{"compound": "PdTi₂Sb₃", "space_group": "P4̄m2", "method": "r2SCAN", "near-Fermi-level density of states (DOS, window half-width ≈ 0.2 eV) [states/eV per atom]": 0.631}
{"compound": "Al₂CoTi₂", "space_group": "I4mm", "method": "r2SCAN", "computed band-gap energy [eV]": 0.00}
{"compound": "Ni₃RuSi₈", "space_group": "Pm3̄m", "system": "+1.6% biaxial strain in the (001) plane", "method": "TPSS", "near-Fermi-level density of states (DOS, window half-width ≈ 0.4 eV) [states/eV per atom]": 0.242}
{"compound": "TlLiCl₂", "space_group": "Cmcm", "method": "WC", "me* [m0]": 0.56}
{"compound": "AlSiTe₃", "space_group": "C2/m", "system": "+1% biaxial strain in the (001) plane", "method": "rVV10", "cell volume per atom [Å3/atom]": 30.5}
{"compound": "Cd₃Pt₂Sr", "space_group": "P6/mmm", "method": "HSE06", "formation energy [eV per atom]": -0.54}
{"compound": "Zn₆Pd₄ScZr", "space_group": "I4mm", "method": "N12", "computed band-gap energy [eV]": 0.00}
{"compound": "Al₂GaNP₂", "space_group": "Imm2", "method": "vdW-DF2", "lowest optical-branch frequency at the BZ center (negative for an imaginary mode) [1/cm]": 107.0}
{"compound": "In5NP2As2", "space_group": "R3m", "system": "-2.4% biaxial strain in the (0001) plane", "method": "r2SCAN+SOC", "E_strain [meV per atom]": 12.64, "direction-averaged in-plane stress σip (positive for tension) [GPa]": -3.526}
{"compound": "antifluorite Mg₂Ge", "method": "r2SCAN", "unit-cell edge length a [Å]": 6.367, "mass density [g cm⁻³]": 3.120, "average nearest-neighbor distance ⟨dNN⟩ [Å]": 2.757, "expt.": "a = 6.38 Å (antifluorite, 298 K), density = 3.08 g/cm³ (antifluorite)"}
{"compound": "B₅N₄P", "space_group": "I4̄", "method": "LDA", "cell volume per atom [Å3/atom]": 6.8}
{"compound": "ordered Zn₀.₅Cd₀.₅O", "space_group": "P4/mmm", "system": "+3.6% uniaxial strain along [001]", "method": "vdW-DF2", "remark": "without LO-TO splitting", "highest phonon wavenumber at q = 0 (without LO–TO splitting) [1/cm]": 377}